Calculated properties

DD-r2SCAN predicts that As on Si's site next to interstitial H in alpha-quartz SiO2 (P3221) (net spin 1 μB at charge +1 and 0 μB at charge 0, in a metastable form at charge +1) (remark: it has rearranged away from the named sites; one charge is never the lowest (negative U); such values missed their lab check) has a relaxation energy (charge +1, from the geometry of charge 0) of 1.62 eV and a relaxation energy (charge 0, from the geometry of charge +1) of 1.78 eV.
HSE predicts that Si on Ga's site next to a vacancy of As in zinc-blende GaAs (F-43m) (net spin 0 μB at charge +2 and 1 μB at charge +1, in a metastable form at charge +2) (remark: one charge is never the lowest (negative U); the pair isn't bound at some charges; such values missed their lab check) has a relaxation energy (charge +2, from the geometry of charge +1) of 0.92 eV and a relaxation energy (charge +1, from the geometry of charge +2) of 0.36 eV.